DFT results

Calculations on Zr8C4O3 in R-3m with DFT-LDA yield a bulk modulus B_0 of 214 GPa.
Calculations on Ca2W3O8 in Cm with r²SCAN+U yield a bulk modulus B_0 of 147 GPa.
With r2SCAN meta-GGA, we obtain for HgZnSe2 in R3m a net magnetization of 0.00 μB/atom.
With G0W0 with spin-orbit coupling, we obtain for 6H-perovskite Ba3MgSb2O9 a calculated bandgap of 5.53 eV.
With r2SCAN meta-GGA, we obtain for the neutral selenium vacancy in HgInAsSe in R3m (Se-rich conditions) a defect formation energy of 1.89 eV.
With r2SCAN meta-GGA, we obtain for CaAl2O4 in P2_1 (remark: with most of the surface rearranged) an area-weighted mean surface energy from the Wulff construction of 1.431 J/m² and an equilibrium crystal shape (ECS) flatness of 1.16.
With r2SCAN meta-GGA, we obtain for Lu5Pd2Bi in I4/mcm a net magnetization of 0.00 μB/atom.
Calculations on V2Ru in I4/mmm with r²SCAN+rVV10 (remark: 47% if the elements aren't told apart) yield a fractional area of the dominant set of symmetry-equivalent faces on the Wulff polyhedron of 33 %.